Calculated properties

When a LaTiBi3(100) slab (space group Pbcm, no. 57) is calculated with r²SCAN+rVV10, the surface energy is 0.93 J/m².
We ran a learned potential, harmonic, on a structure that the potential relaxed and DFT didn't on La3Ga5SiO14 (space group P3, no. 143) and found that its lowest optical phonon at Γ (negative if imaginary) by a learned potential is 65 cm⁻¹, its highest phonon at Γ without the LO shift by a learned potential is 965 cm⁻¹, its lowest phonon among the waves that double the cell (negative if imaginary) by a learned potential is 22 cm⁻¹, its most imaginary phonon (negative, or 0 if there is none) by a learned potential is 0 cm⁻¹, its top of the phonon spectrum by a learned potential is 998 cm⁻¹ and its mean phonon frequency by a learned potential is 377 cm⁻¹.